Computed values

1. Ag4TeSeS4 in Cm: PET-OMat-S (machine-learned potential) mean atomic volume 20.3 Å^3/atom
2. Sn3Ge2Si7 in P3m1, P substituting for Si (site 7 of 7), 1 in 21: HSE06 hybrid DFT theoretical largest energy gap near the Fermi level 0.507 eV, theoretical HOMO-LUMO gap 0.000 eV
3. PbBrI in Pnma, (010) surface, 11.2 Å film: rMS-RPBEl VBM depth below vacuum 6.53 eV
4. MnGe2 in I4/mcm, (101) surface, 13.2 Å film: r²SCAN+rVV10 magnetic moment 0.83 Bohr magnetons per atom
5. RhAl4Ge in I41/amd: MACE-MPA-0 (machine-learned potential) minimum optical phonon frequency ω_min at the Γ point (imaginary modes negative) 106.1 cm⁻¹
6. orthorhombic In4NP3 in #25, O-for-N substitution (O_N), on 1 of 4 sublattice sites: mBEEF theoretical HOMO-LUMO gap 0.000 eV
7. Au4Ag5In, (100)-cut slab, roughly 7 angstroms thick, using the ordered phase's crystallographic axes, outermost silver atoms replaced by copper: DFT (PBEsol) mean nearest-neighbour (NN) spacing 2.659 Å, separation of the outermost nuclei along the surface normal 5.461 Å, distance from a substituted site to the nearest host atom in the film 2.570 Å
8. BaHOI in Pnma, Y substituting for Ba, 1 in 8: DD-r²SCANH (remark: doubtful: differences from other cells or methods may come from unequal k-meshes, smearings or other settings) maximum local spin moment 0.229 Bohr magnetons
9. rhombohedral Cs3RhF6 in #148: PBEsol+DMFT maximum dynamically screened moment of a d shell in the paramagnetic state 0.028 Bohr magnetons, maximum instantaneous local moment of a d shell 0.794 Bohr magnetons
10. W2Mo3S9Se, atomically thin sheet: optPBE-vdW (remark: doubtful) electron affinity (EA) 4.15 eV
11. monoclinic Au8Cu3 in #12, neutral Cu vacancy defect (Vac_Cu) (next to 12 Au), calculated in a cell of 33 atoms: HSE06 hybrid DFT N(E) within ~0.4 eV of E_F 0.238 states/eV per atom
12. hexagonal Ca2PdCuP2 in #187, Zr-for-Ca substitution (Zr_Ca), on 1 of 18 sublattice sites: mBEEF (remark: doubtful: it includes the strain energy of another functional's geometry) substitution energy 0.25 eV